With RPBE, we obtain for a (415̄1) twin boundary in MoP with the WC structure (remark: not checked against measurements) an EGB of 1.728 J/m2.

Calculations on the asymmetric 50.1° grain boundary (2 -3 0)/(-2 8 -7) (Σ39) in bcc W with PBEsol (remark: not checked against measurements) yield an EGB of 2.71 J/m2.

Calculations on the asymmetric 43.1° grain boundary (3 -15 5)/(13 -9 3) (Σ37) in CsCl-type NiAl with r2SCAN (remark: not checked against measurements) yield an EGB of 1.38 J/m2.

With HSE06, we obtain for the Σ3 (112)[1-10] symmetric tilt grain boundary in diamond-cubic Ge (remark: not checked against measurements) an EGB of 0.330 J/m2.

Calculations on the Σ61 (954)[-111] symmetric tilt grain boundary in fcc Cu with PBEsol (remark: the same calculation in r2SCAN missed its lab check; a lower structure may exist) yield an EGB of 0.919 J/m2.

Calculations on the asymmetric 48.2° grain boundary (5 -7 1)/(-1 -1 1) (Σ15) in fluorite NiSi2 with RPBE (remark: not checked against measurements) yield an EGB of 0.81 J/m2.

With RPBE, we obtain for the Σ9 (114)[1-10] symmetric tilt grain boundary in fcc Au (remark: the same calculation in r2SCAN missed its lab check; a lower structure may exist; may depend on the cell's size) an EGB of 0.230 J/m2.

With RPBE, we obtain for MoSi₂ (C11b), (211) twin boundary (remark: not checked against measurements) an EGB of 1.415 J/m2.

Calculations on the Σ3 (551̄)/(117)[11̄0] asymmetric tilt grain boundary in CsCl-type RhAl with RPBE (remark: not checked against measurements) yield an EGB of 1.198 J/m2.

With RPBE, we obtain for (202̄1)[12̄10] STGB in hcp Ti (remark: the same calculation in r2SCAN missed its lab check) an EGB of 0.445 J/m2.

Calculations on the Σ11 (113)[1-10] symmetric tilt grain boundary in L12 Al3Sc with PBEsol (remark: not checked against measurements) yield an EGB of 0.504 J/m2.

With RPBE, we obtain for the Σ73 (830)[001] symmetric tilt grain boundary in fcc Rh (remark: the same calculation in r2SCAN missed its lab check) an EGB of 1.446 J/m2.